1. AgScO2(0001) [R-3m] on an AlInN2(110) [Pmc21] [wurtzite (10-10)] substrate, fit 2: r2SCAN+rVV10 with HSE06 band edges valence band offset ΔE_v (positive if lower in AlInN2) 0.711 eV, conduction band offset ΔE_c (positive if lower in AlInN2) 1.72 eV